Computed values

3C-SiC:In (F-43m, 1.56% of C sites, [In] = 7.6×10²⁰ cm⁻³), periodic array of neutral dopants, at the undoped r2SCAN lattice, no spin-orbit coupling by LAK on r2SCAN geometries (remark: not checked against measurements) -> net magnetic moment per dopant 1 μB, on-site magnetic moment of indium 0.30 μB, local magnetic moment on the neighbors of In 0.18 μB
2H-MoSe2 (P63/mmc) with N on 2.08% of the Se sites (6.7×10²⁰ cm⁻³), bulk layered crystal, periodic array of neutral dopants, at the undoped r2SCAN+rVV10 lattice, no spin-orbit coupling by TASK on r2SCAN+rVV10 geometries (remark: not checked against measurements; its carriers are neither clearly free nor bound) -> net magnetic moment per dopant 0.60 μB, on-site magnetic moment of nitrogen 0.11 μB, local magnetic moment on the neighbors of N 0.03 μB
B-substituted 3C-SiC (F-43m) at a doping level of 1.8×10²¹ atoms/cm³ (3.7% of C lattice positions), periodic array of neutral dopants, at the undoped r2SCAN lattice, no spin-orbit coupling by r2SCAN (remark: not checked against measurements; its carriers are neither clearly free nor bound) -> net magnetic moment per dopant 0.61 μB, on-site magnetic moment of boron 0.11 μB, local magnetic moment on the neighbors of B 0.06 μB
In-site-doped InP (F-43m) with 3.1×10²⁰ Ge atoms per cm³ (1.56% of that sublattice), periodic array of neutral dopants, at the undoped r2SCAN+rVV10 lattice, no spin-orbit coupling by LAK on r2SCAN geometries (remark: not checked against measurements; its carriers are neither clearly free nor bound) -> net magnetic moment per dopant 0.42 μB, on-site magnetic moment of germanium 0.08 μB, local magnetic moment on the neighbors of Ge 0.12 μB
SnO2:Bi (P42/mnm, 4.17% of the Sn sublattice, [Bi] = 1.1×10²¹ cm⁻³), periodic array of neutral dopants, at the undoped r2SCAN lattice, no spin-orbit coupling by HSE06 on r2SCAN geometries (remark: not checked against measurements) -> net magnetic moment per dopant 1 μB, on-site magnetic moment of bismuth 0.30 μB, local magnetic moment on the neighbors of Bi 0.60 μB
In-substituted 3C-SiC (F-43m) at a doping level of 1.8×10²¹ atoms/cm³ (3.7% of C lattice positions), periodic array of neutral dopants, at the undoped r2SCAN lattice, no spin-orbit coupling by r2SCAN (remark: not checked against measurements) -> net magnetic moment per dopant 0.31 μB, on-site magnetic moment of indium 0.07 μB, local magnetic moment on the neighbors of In 0.06 μB
bulk GaN (P63mc) in which germanium occupies 6.25% of the nitrogen positions (impurity density 2.7×10²¹ cm⁻³), periodic array of neutral dopants, at the undoped r2SCAN lattice, no spin-orbit coupling by r2SCAN (remark: not checked against measurements) -> net magnetic moment per dopant 0.53 μB, on-site magnetic moment of germanium 0.15 μB, local magnetic moment on the neighbors of Ge 0.09 μB
InGaZnO4 (R3m) with Ce on 25% of the In sites (3.1×10²¹ cm⁻³), crystal with Ga and Zn in separate layers, periodic array of neutral dopants, at the undoped r2SCAN lattice, no spin-orbit coupling by r2SCAN (remark: not checked against measurements; dopant states pin the Fermi level, so the carrier count is an estimate) -> net magnetic moment per dopant 0.79 μB, on-site magnetic moment of cerium 0.73 μB, local magnetic moment on the neighbors of Ce -0.04 μB
SiGe:N (F-43m, [N] = 1.5×10²¹ cm⁻³, 6.25% of the Ge sublattice), ordered alloy, periodic array of neutral dopants, at the undoped r2SCAN lattice, site symmetry 3m, no spin-orbit coupling by r2SCAN (remark: not checked against measurements; another form is close in energy, and other methods may prefer it) -> net magnetic moment per dopant 1 μB, on-site magnetic moment of nitrogen 0.06 μB, local magnetic moment on the neighbors of N 0.24 μB
2H-MoSe2 (space group P63/mmc) doped with 2.0×10²¹ cm⁻³ niobium occupying 12.5% of the molybdenum sites, bulk layered crystal, periodic array of neutral dopants, at the undoped r2SCAN+rVV10 lattice, site symmetry -6m2 by r2SCAN+rVV10 (remark: not checked against measurements; the moment in the relaxation may come from a coarse k-mesh) -> net magnetic moment per dopant 0.35 μB
2H-WSe2 (P63/mmc) substitutionally doped with nitrogen to 6.7×10²⁰ cm⁻³ (2.08% of the selenium sites), bulk layered crystal, periodic array of neutral dopants, at the undoped r2SCAN+rVV10 lattice, no spin-orbit coupling by r2SCAN on r2SCAN+rVV10 geometries (remark: not checked against measurements; its carriers are neither clearly free nor bound) -> net magnetic moment per dopant 0.39 μB, on-site magnetic moment of nitrogen 0.06 μB, local magnetic moment on the neighbors of N 0.03 μB
GaN (P63mc) with Cd on 6.25% of the Ga sites (2.7×10²¹ cm⁻³), periodic array of neutral dopants, at the undoped r2SCAN lattice, no spin-orbit coupling by r2SCAN (remark: not checked against measurements; its carriers are neither clearly free nor bound) -> net magnetic moment per dopant 1 μB, on-site magnetic moment of cadmium 0.08 μB, local magnetic moment on the neighbors of Cd 0.66 μB
heavily Si-doped GaN (P6₃mc) at a doping level of 9.2×10²⁰ cm⁻³ (2.08% of N replaced), periodic array of neutral dopants, at the undoped r2SCAN lattice, no spin-orbit coupling by LAK on r2SCAN geometries (remark: not checked against measurements) -> net magnetic moment per dopant 1 μB, on-site magnetic moment of silicon 0.18 μB, local magnetic moment on the neighbors of Si 0.16 μB
bulk GaN (P63mc) in which magnesium occupies 6.25% of the gallium positions (impurity density 2.7×10²¹ cm⁻³), periodic array of neutral dopants, at the undoped r2SCAN lattice, no spin-orbit coupling by HSE06 on r2SCAN geometries (remark: not checked against measurements) -> net magnetic moment per dopant 0.87 μB, on-site magnetic moment of magnesium 0.01 μB, local magnetic moment on the neighbors of Mg 0.53 μB
3C-SiC (F-43m) with N on 3.12% of the Si sites (1.5×10²¹ cm⁻³), periodic array of neutral dopants, at the undoped r2SCAN lattice, site symmetry 3m, no spin-orbit coupling by r2SCAN (remark: not checked against measurements) -> net magnetic moment per dopant 1 μB, on-site magnetic moment of nitrogen 0.20 μB, local magnetic moment on the neighbors of N 0.29 μB
4H-SiC (P63mc) with Ga on 2.78% of the C sites (1.3×10²¹ cm⁻³), periodic array of neutral dopants, site beside 4 Si (hexagonal), at the undoped r2SCAN lattice, site symmetry 3m, no spin-orbit coupling by TASK on r2SCAN geometries (remark: not checked against measurements; another form is close in energy, and other methods may prefer it) -> net magnetic moment per dopant 0.93 μB, on-site magnetic moment of gallium 0.23 μB, local magnetic moment on the neighbors of Ga 0.17 μB
Mo-doped β-Ga2O3 (C2/m, 4.17% of Ga sites substituted, 1.6×10²¹ cm⁻³), periodic array of neutral dopants, site beside 6 O, at the undoped r2SCAN lattice, no spin-orbit coupling by HSE06 on r2SCAN geometries (remark: not checked against measurements) -> net magnetic moment per dopant 3 μB, on-site magnetic moment of molybdenum 2.55 μB, local magnetic moment on the neighbors of Mo 0.09 μB
4H-SiC (space group P6₃mc) in which In replaces 2.78% of the C atoms (1.3×10²¹ cm⁻³), periodic array of neutral dopants, site beside 4 Si (hexagonal), at the undoped r2SCAN lattice, site symmetry 3m, no spin-orbit coupling by r2SCAN (remark: not checked against measurements; another form is close in energy, and other methods may prefer it) -> net magnetic moment per dopant 0.66 μB, on-site magnetic moment of indium 0.14 μB, local magnetic moment on the neighbors of In 0.13 μB
2H-MoTe2 (space group P63/mmc) doped with 1.6×10²¹ cm⁻³ niobium occupying 12.5% of the molybdenum sites, bulk layered crystal, periodic array of neutral dopants, at the undoped r2SCAN+rVV10 lattice, no spin-orbit coupling by LAK on r2SCAN+rVV10 geometries (remark: not checked against measurements) -> net magnetic moment per dopant 0.16 μB, on-site magnetic moment of niobium 0.01 μB, local magnetic moment on the neighbors of Nb 0.00 μB
ZnO (P63mc) with Nb on 2.08% of the Zn sites (8.8×10²⁰ cm⁻³), periodic array of neutral dopants, at the undoped r2SCAN lattice, site symmetry m, no spin-orbit coupling by TASK on r2SCAN geometries (remark: not checked against measurements; another form is close in energy, and other methods may prefer it; dopant states pin the Fermi level, so the carrier count is an estimate) -> net magnetic moment per dopant 1.44 μB, on-site magnetic moment of niobium 1.14 μB, local magnetic moment on the neighbors of Nb -0.02 μB
Ga-substituted 3C-SiC (F-43m) at a doping level of 1.8×10²¹ atoms/cm³ (3.7% of C lattice positions), periodic array of neutral dopants, at the undoped r2SCAN lattice, no spin-orbit coupling by HSE06 on r2SCAN geometries (remark: not checked against measurements) -> net magnetic moment per dopant 1 μB, on-site magnetic moment of gallium 0.25 μB, local magnetic moment on the neighbors of Ga 0.20 μB
W-doped β-Ga2O3 (C2/m, 8.33% of Ga sites substituted, 3.2×10²¹ cm⁻³), periodic array of neutral dopants, site beside 6 O, at the undoped r2SCAN lattice, site symmetry m, no spin-orbit coupling by HSE06 on r2SCAN geometries (remark: not checked against measurements) -> net magnetic moment per dopant 3 μB, on-site magnetic moment of tungsten 2.34 μB, local magnetic moment on the neighbors of W 0.09 μB
β-Ga2O3 (C2/m) containing Mo_Ga defects at 9.5×10²⁰ cm⁻³ (2.5% of all Ga sites), periodic array of neutral dopants, site beside 6 O, at the undoped r2SCAN lattice, no spin-orbit coupling by LAK on r2SCAN geometries (remark: not checked against measurements) -> net magnetic moment per dopant 3 μB, on-site magnetic moment of molybdenum 2.54 μB, local magnetic moment on the neighbors of Mo 0.13 μB